According to PBEsol, Zn2CuSr2Sb3 [P63/mmc] (under 1 GPa) has a volume of 25.5 Å³/atom.